compound & space group & functional & result \\
\hline
Li2IBr & P3m1 & r2SCAN+rVV10 & nearest-neighbour bond length d(Li–Br) 2.50 Å; nearest-neighbour bond length d(Li–I) 2.70 Å \\
Au3GaBi2 & Imm2 & r²SCAN & nearest-neighbour bond length d(Au–Ga) 2.59 Å; nearest-neighbour bond length d(Au–Bi) 3.00 Å \\
C$_{18}$H$_{13}$BF$_2$N$_2$O$_3$ & P$\bar{1}$ & r2SCAN+rVV10 & nearest-neighbour bond length d(C–H) 1.08 Å; nearest-neighbour bond length d(C–O) 1.22 Å; nearest-neighbour bond length d(C–N) 1.36 Å; NN C–C separation 1.38 Å; nearest-neighbour bond length d(B–F) 1.39 Å \\
C11H9F3N4O7S & P-1 & r2SCAN+rVV10 & nearest-neighbour bond length d(C–H) 1.08 Å; nearest-neighbour bond length d(O–N) 1.22 Å; nearest-neighbour bond length d(C–N) 1.33 Å; nearest-neighbour bond length d(C–F) 1.34 Å; NN C–C separation 1.36 Å; nearest-neighbour bond length d(O–S) 1.45 Å \\
V$_4$AlC$_2$S & P$\bar{6}$m2 & r²SCAN & nearest-neighbour bond length d(V–C) 2.01 Å; nearest-neighbour bond length d(V–S) 2.39 Å; nearest-neighbour bond length d(V–Al) 2.75 Å \\
PdAu & C2/m & r²SCAN & nearest-neighbour bond length d(Pd–Au) 2.81 Å \\
BaSr$_3$Ir & Cmcm & r2SCAN+rVV10 & nearest-neighbour bond length d(Ba–Ir) 2.83 Å; nearest-neighbour bond length d(Sr–Ir) 2.91 Å \\
RbIn$_3$Br$_4$ & Cmmm & r2SCAN+rVV10 & nearest-neighbour bond length d(In–Br) 3.28 Å; nearest-neighbour bond length d(Rb–Br) 3.34 Å \\
Hf2AuZn2 & P4/mbm & r²SCAN & NN Zn–Zn separation 2.43 Å; nearest-neighbour bond length d(Au–Zn) 2.61 Å; nearest-neighbour bond length d(Hf–Zn) 2.74 Å \\
Na3BiSc2Se6 & C2/m & r²SCAN & nearest-neighbour bond length d(Sc–Se) 2.74 Å; nearest-neighbour bond length d(Bi–Se) 2.91 Å; nearest-neighbour bond length d(Na–Se) 2.91 Å \\
Na2ZnSe2 & Ibam & r²SCAN & nearest-neighbour bond length d(Zn–Se) 2.48 Å; nearest-neighbour bond length d(Na–Se) 2.91 Å \\
LiPbAs & R-3m & r2SCAN+rVV10 & nearest-neighbour bond length d(Li–As) 2.63 Å; nearest-neighbour bond length d(Pb–As) 2.87 Å \\
Cs$_2$Pa$_2$Se$_5$ & Cmce & r2SCAN+rVV10 & nearest-neighbour bond length d(Pa–Se) 2.88 Å; nearest-neighbour bond length d(Cs–Se) 3.55 Å \\
Ni$_2$AgZn$_9$ & P4/mmm & r²SCAN & nearest-neighbour bond length d(Ni–Zn) 2.59 Å; NN Zn–Zn separation 2.59 Å; nearest-neighbour bond length d(Ag–Zn) 2.66 Å \\
CaYRhPt & P4mm & r²SCAN & nearest-neighbour bond length d(Y–Rh) 2.90 Å; nearest-neighbour bond length d(Y–Pt) 2.94 Å; nearest-neighbour bond length d(Ca–Rh) 3.05 Å \\
Na$_2$SbF$_5$ & P2$_1$2$_1$2$_1$ & r²SCAN & nearest-neighbour bond length d(Sb–F) 2.01 Å; nearest-neighbour bond length d(Na–F) 2.23 Å \\
V$_3$Cr & R$\bar{3}$m & r²SCAN & NN V–V separation 2.52 Å; nearest-neighbour bond length d(V–Cr) 2.53 Å \\
RhPd$_6$Zn$_5$ & Cmmm & r²SCAN & nearest-neighbour bond length d(Pd–Zn) 2.57 Å; nearest-neighbour bond length d(Rh–Pd) 2.70 Å \\
SrCoSb2 & P21/m & r2SCAN+rVV10 & nearest-neighbour bond length d(Co–Sb) 2.53 Å; NN Sb–Sb separation 2.92 Å; nearest-neighbour bond length d(Sr–Co) 3.34 Å \\
Y5ZnTe4 & I4/m & r2SCAN+rVV10 & nearest-neighbour bond length d(Y–Zn) 2.83 Å; nearest-neighbour bond length d(Y–Te) 3.06 Å \\
Cr2Co3Zn & P4/mmm & r²SCAN & nearest-neighbour bond length d(Cr–Co) 2.39 Å; nearest-neighbour bond length d(Co–Zn) 2.53 Å \\
Bi2O3 & Fdd2 & r²SCAN & nearest-neighbour bond length d(Bi–O) 2.19 Å \\
CoO2 & Cm & r2SCAN+U+rVV10 & nearest-neighbour bond length d(Co–O) 1.86 Å \\
Pd$_5$Pt$_4$Al$_4$ & I4/m & r²SCAN & nearest-neighbour bond length d(Pd–Al) 2.53 Å; nearest-neighbour bond length d(Pt–Al) 2.54 Å \\
Na$_2$USn$_2$S$_6$ & C2/m & r2SCAN+rVV10 & nearest-neighbour bond length d(U–S) 2.53 Å; nearest-neighbour bond length d(Sn–S) 2.75 Å; nearest-neighbour bond length d(Na–S) 2.89 Å \\
Co2Ni & P-3m1 & r²SCAN & NN Co–Co separation 2.45 Å; NN Ni–Ni separation 2.46 Å \\
RbCuCrTe2Se & P21/m & r2SCAN+rVV10 & nearest-neighbour bond length d(Cu–Se) 2.44 Å; nearest-neighbour bond length d(Cr–Se) 2.53 Å; nearest-neighbour bond length d(Cu–Te) 2.56 Å; nearest-neighbour bond length d(Cr–Te) 2.74 Å; nearest-neighbour bond length d(Rb–Se) 3.41 Å \\
C$_{13}$H$_{15}$BrO$_3$ & P2$_1$ & r2SCAN+rVV10 & nearest-neighbour bond length d(H–O) 0.99 Å; nearest-neighbour bond length d(C–H) 1.08 Å; NN C–C separation 1.34 Å; nearest-neighbour bond length d(C–O) 1.36 Å; nearest-neighbour bond length d(C–Br) 1.91 Å \\
LiPb$_2$OsO$_6$ & P2$_1$/c & r²SCAN & nearest-neighbour bond length d(Os–O) 1.89 Å; nearest-neighbour bond length d(Li–O) 2.15 Å; nearest-neighbour bond length d(Pb–O) 2.46 Å \\
Cu$_6$AlO$_8$Cl & R$\bar{3}$m & r²SCAN & nearest-neighbour bond length d(Cu–O) 1.79 Å; nearest-neighbour bond length d(Al–O) 2.01 Å; nearest-neighbour bond length d(Cu–Cl) 3.08 Å \\
PdAu$_3$I$_8$ & C2/m & r2SCAN+rVV10 & nearest-neighbour bond length d(Pd–I) 2.61 Å; nearest-neighbour bond length d(Au–I) 2.73 Å \\
TiNb3Mn4 & P4/mmm & r²SCAN & nearest-neighbour bond length d(Nb–Mn) 2.60 Å; nearest-neighbour bond length d(Ti–Mn) 2.62 Å \\